DFT results

| Crystal | Case | Functional | Mean Fe–N_ring bond distance [Å] | Average Fe–OH₂ bond length [Å] | Number of H-bonds donated by the solute to the outer waters | Number of solute–outer water hydrogen bonds with the solute as acceptor |
|---|---|---|---|---|---|---|
| aqueous [Fe(C6H5N3)2(H2O)4]³⁺ | octahedral, sextet, ligand bound by 2 ring N, protonated at ring N ×2; ligand, in any protonation state: benzotriazole | B3LYP-D4/C-PCM with 12 explicit outer waters | 2.130 | 2.032 | 10 | 3 |